| Crystal | Symmetry | Case | Functional | Remark | Result |
|---|---|---|---|---|---|
| hexagonal wurtzite AlN(0001) slab between the Ti-terminated (111) surfaces of two TiN electrodes shorted together | - | 8 cation planes thick, rock-salt TiN strained to fit the film, abrupt single-domain model, with 1/3 N added for each outermost cation at its top interface, polarized toward the top interface | r2SCAN+rVV10 | not checked against measurements | zero-field Pz of the mid-film structure (layered hexagonal reference) 137.7 μC cm⁻²; displacement field D in the middle of the film 139.8 μC cm⁻²; perpendicular strain ε⊥ at the centre of the film, measured from bulk with the same in-plane lattice 0.2 %; bulk value of the average out-of-plane cation–anion polar shift 0.59 Å |
| amorphous Ga-Zn oxide (Ga:Zn = 2:1) | - | O atom (bonded to 3 Ga; 2.97 Å from the defect) at an O vacancy holding two H (charge 0; as two H on metals; the missing O was bonded to 2 Ga and 2 Zn; nearest metals Ga at 2.2 Å, Ga at 2.4 Å, Zn at 2.5 Å, Zn at 2.6 Å and Ga at 3.6 Å) | DFT (r2SCAN) | such values missed their lab check; a learned potential made the glass; the sign means little, as η is near 1 | ¹⁷O quadrupolar coupling constant C_Q 4.71 MHz; ηQ 0.93 |
| low-cristobalite SiO2(101) (single-silanol coverage: 4.9 nm⁻²) | - | band of the rock of CH3 bonded to Si (the highest in wavenumber of 3 such; 3 modes per cell) at the reacting site before the step O-SiMe3* + AlMe2(OiPr) → O-AlMe(OiPr)* + SiMe4 (earlier: SiMe3(NMe2) binds at O-H and loses NMe2 as HNMe2), simulation cell of 1.6 nm² | r2SCAN+rVV10 | not checked against measurements | per-cell infrared absorption intensity for light polarized normal to the surface 25 km/mol |
| 4H-SiC | P63mc | interstitial Mo, 4H polytype, charge +3, spin 3/2, about C3v symmetry, nucleus: Mo with 6 C at 2.11 to 2.32 Å and 6 Si at 2.27 to 2.56 Å, part of the defect and with the most spin | DD-PBE0 on HSE06 geometries | the ground state is unsure | net unpaired spin inside the atomic Voronoi polyhedron 1.465 electrons |
| low-density amorphous InGaZnO4 (5.53 g/cm³) | - | Zn atom (neighbours O at 1.90 and 1.96 Å; H at 1.55 Å; nearest metal Zn at 2.98 Å; 1.55 Å from the defect) at an O vacancy holding two H (charge 0; as two H on metals; the missing O was bonded to 3 In and 1 Ga; nearest metals Ga at 1.9 Å, In at 2.3 Å, In at 2.4 Å, In at 2.8 Å and Zn at 3.3 Å) | LAK on r2SCAN geometries | such values missed their lab check; a learned potential made the glass; includes a lasting rearrangement of the glass | zinc-67 quadrupolar coupling C_Q 47.2 MHz; ηQ 0.74 |
| extra carbon atom in an interstitial position near the SiO2/SiC(1-100) boundary (4H polytype) | - | in SiO2 (amorphous), d = 5.1 Å from interface 2, bonded neighbours 1 O + 1 Si and 1 O + 2 Si in charge states +2 and -2, respectively | HISS | one site in one model; a metastable level in HSE06; includes a wider rearrangement of the stack; the defect moves or rebonds away from this site; not converged with the cell's size; the same calculation in HSE06 missed its lab check | (+2/+1) charge transition level above the VBM of 4H-SiC 1.21 eV |
| bare monoclinic HfO2(-111) | - | reaction H2 → H* + H* (dissociative adsorption), 1.31 nm² cell | HSE06-D3(BJ)//r2SCAN+rVV10 | r2SCAN+rVV10 missed its lab check on barriers | reaction barrier with respect to the adsorbed initial state 0.72 eV; relative energy of the TS (separated reactants = 0) 0.51 eV; activation barrier for the reverse reaction 0.43 eV; effective barrier (largest climb from any state to a later one along the reaction path) 0.72 eV |
| SiHCl3* dissociation to SiHCl2* + Cl* on the Co/Si termination of CoSi(100), Cl-precovered at 8.5 nm⁻² | - | A = 1.17 nm² | rev-vdW-DF2 | this method missed its lab check on clean surfaces' barriers; the saddle has no imaginary mode on a rigid slab; the layer rearranges into a higher form than its reference, and a lower one may exist; it binds differently on the clean surface | transition-state destabilisation relative to the clean surface, both energies referenced to the gas (positive = less stable) 3.34 eV |
| tetragonal polymorph of Hf0.5Zr0.5O2 (P42/nmc) with 6.25% of its cation sites taken by Ba and 12.5% by Nb | - | zero pressure, one Hf13Zr13Nb4Ba2O64 SQS | DFT-LDA | not checked against measurements; the tetragonal cell is distorted, and is tetragonal only on average; the cell is held, and may deform if free | direction-averaged optical permittivity 5.42 |
| AlAs | F-43m, No. 216 | uniaxial strain εzz, z ⊥ (100), εxx = εyy = εxy = 0 | DFT (r2SCAN) | - | relative change in volume ΔV/V0 under 1.2% tensile strain 1.2 %; relative change in volume ΔV/V0 under 3% tensile strain 3.0 %; relative change in volume ΔV/V0 under 6% tensile strain 6.0 %; relative change in volume ΔV/V0 under 9% tensile strain 9.0 %; relative change in volume ΔV/V0 under 12% tensile strain 12.0 %; relative change in volume ΔV/V0 under 15% tensile strain 15.0 % |
| amorphous In-Zn-O with In:Zn = 1:3 | - | Zn atom (bonded to 4 O; 3.58 Å from the defect) at an O vacancy with one H 2.2 Å away (charge -1; as H on metal; the missing O was bonded to 1 In and 3 Zn; the metals nearest to the vacant site are Zn at 1.6 Å, In at 1.9 Å, Zn at 2.1 Å, Zn at 2.2 Å and Zn at 3.2 Å) | HSE06 on r2SCAN geometries | such values missed their lab check; a learned potential made the glass; the structure isn't a minimum in HSE06; it may ionize in a larger cell; metals trap two of the electrons, and in HSE06 such forms are almost never as stable as charge +1 | zinc-67 quadrupolar coupling C_Q 17.8 MHz |
| polar orthorhombic (Pca21) ZrO2 with Al on 6.25% of the cation sites and Ta on 6.25% of the cation sites | - | clamped to the polar phase's (001) plane at +2% biaxial strain, in its own lowest orientation, one quasi-random Zr28Al2Ta2O64 cell | HSE06 on r2SCAN+rVV10 geometries | not checked against measurements | theoretical VBM–CBM gap (counting any defect levels) 5.3 eV |